Calculated properties

crystal	system	theory	remark	result
interfacial Re in Mo(110)/bcc Ta(110) matched in a coincidence cell	1 solute per 0.63 nm², 9:8 surface unit cell match, twist angle 19.5°, Ta strain 1.1% and 1.1%	RPBE	the same calculation in r2SCAN missed its lab check; an idealized interface, with no sites tried inside the Ta; an atom of the conductor has entered the other material	Rice-Wang change in the work of separation per solute atom (negative if embrittling) (solute on the Ta fracture surface) 0.24 eV
gas-phase dissociative ionization e⁻ + RuMeCl → RuCl⁺ + CH3 + 2 e⁻	-	PBE0-D3(BJ)//ωB97X-D3(BJ)	not checked against measurements; a ground state's spin is unsure	thermochemical threshold energy at 0 K 10.38 eV